Computed values

Within PBEsol, O substituting for N in HfNbN2 in P-6m2 (1 in 18) is found to have a N(E) within ~0.4 eV of EF of 0.341 states/eV per atom.